Computed values

[rev-vdW-DF2] Q³ α-cristobalite SiO₂(101) surface (4.9 SiOH nm⁻²), band of the antisymmetric deformation of CH3 bonded to O (2 modes per cell) at the reacting site after the step O-H* + Si(nPr)(OMe)3 → O-Si(nPr)(OMe)2* + MeOH, A_cell = 1.6 nm² (remark: not checked against measurements; the product may have lower forms): infrared intensity per cell for polarization perpendicular to the surface = 2.2 km/mol